Calculated properties

crystal & space group & method & energy of mixing from Sr4SnO6 and Sr4PbO6 in the R-3c structure [meV/atom] \\
\hline
rhombohedral O$_{12}$PbSnSr$_{8}$ & R$\bar{3}$, rhombohedral & MS2 & 0.515 \\